r²SCAN predicts that YLi₂BS₄ in I4̄2m, no. 121 has a net magnetic moment μ of 0.0 μB/atom.
r²SCAN+rVV10 gives ThAlTe₃ in R3̄, no. 148 a net magnetic moment μ of 0.0 μB/atom.
r²SCAN+U gives Fe₂Mn₃O₂F₈ in P2₁, no. 4 (remark: the magnetic order is undecided) a net magnetic moment μ of 0.0 μB/atom.
r²SCAN predicts that Ga₂Ni₂Sr in I4/mmm, no. 139 has a net magnetic moment μ of 0.0 μB/atom.
r²SCAN gives IrSc₂O₆ in P4₂/mnm, no. 136 a net magnetic moment μ of 0.0 μB/atom.
r²SCAN gives TlWCl5 in C2/m a net magnetic moment μ of 0.0 μB/atom.
r²SCAN predicts that L10 MnPd in P4/mmm has a net magnetic moment μ of 0.0 μB/atom.
r²SCAN gives CrCo₃AgS₅ in R3m, no. 160 a net magnetic moment μ of 0.0 μB/atom.
r²SCAN gives CuSrN in I4/mmm, no. 139 a net magnetic moment μ of 0.0 μB/atom.
r²SCAN+U predicts that CrNa₂KF₆ in Fm3̄m, no. 225 has a net magnetic moment μ of 0.3 μB/atom.
r²SCAN+U gives AgMnP₂O₈ in C2/m, no. 12 a net magnetic moment μ of 0.0 μB/atom.
r²SCAN predicts that VTl₂LiO₄ in I4̄, no. 82 has a net magnetic moment μ of 0.0 μB/atom.